Within r2SCAN on HSE06 geometries, a C dopant on an O site complexed with a Si dopant on an Al site (C(O)–Si(Al)) in alpha-alumina [R3̄c] (charge 0, spin 1/2, about C1 symmetry, nucleus: O with 4 Al at 1.85 to 1.97 Å, 2.74 Å from the atom with the most spin) (remark: in a test radical the isotropic part was over 25% off the all-electron value) is found to have a Fermi contact hyperfine coupling a_iso of ¹⁷O of -26.3 MHz and an anisotropic ¹⁷O hyperfine coupling constant b (A∥ = a + 2b) of -5.60 MHz.

A Ca dopant on a Hf site complexed with a Nb dopant on a Hf site (Ca(Hf)–Nb(Hf)) in m-hafnium oxide (charge 0, spin 1/2, about C1 symmetry, nucleus: O with 3 Hf at 2.04 to 2.16 Å, 2.61 Å from the atom with the most spin) was studied in r2SCAN on HSE06 geometries (remark: this charge is never the stable one; in a test radical the isotropic part was over 25% off the all-electron value), where its Fermi contact hyperfine coupling a_iso of ¹⁷O equals -21.2 MHz and its anisotropic ¹⁷O hyperfine coupling constant b (A∥ = a + 2b) equals -19.7 MHz.

Ti on Hf's site next to interstitial H in HfZrO4 [Pc] (polar orthorhombic phase, Hf and Zr in alternate (001) planes, charge -2, spin 1/2, about C1 symmetry, nucleus: O with 1 Ti at 2.13 Å, 2 Zr at 2.14 to 2.25 Å and 1 Hf at 2.23 Å, 2.13 Å from the atom with the most spin) was studied in PBEsol on HSE06 geometries, where its Fermi contact hyperfine coupling a_iso of ¹⁷O equals 3.37 MHz, its anisotropic ¹⁷O hyperfine coupling constant b (A∥ = a + 2b) equals -1.85 MHz, its quadrupolar coupling constant χ of oxygen-17 equals -0.65 MHz and its site spin magnetisation (Voronoi-cell integration) equals 0.017 electrons.

Within PBEsol on HSE06 geometries, a B dopant on a Mg site complexed with a F dopant on an O site (B(Mg)–F(O)) in rock-salt magnesium oxide (charge -1, spin 1/2, about Cs symmetry, nucleus: O with 5 Mg at 1.95 to 2.05 Å, 2.82 Å from the atom with the most spin) is found to have a Fermi contact hyperfine coupling a_iso of ¹⁷O of -57.9 MHz, an anisotropic ¹⁷O hyperfine coupling constant b (A∥ = a + 2b) of -5.31 MHz, a quadrupolar coupling constant χ of oxygen-17 of 1.69 MHz and a site spin magnetisation (Voronoi-cell integration) of 0.051 electrons.

A Mo dopant on a Zr site (Mo(Zr)) in monoclinic zirconia (charge +1, spin 1/2, about C1 symmetry, nucleus: O with 1 Mo at 2.03 Å and 3 Zr at 2.20 to 2.33 Å, 2.03 Å from the atom with the most spin) was studied in r2SCAN on HSE06 geometries (remark: in a test radical the isotropic part was over 25% off the all-electron value), where its Fermi contact hyperfine coupling a_iso of ¹⁷O equals -1.15 MHz and its anisotropic ¹⁷O hyperfine coupling constant b (A∥ = a + 2b) equals -3.44 MHz.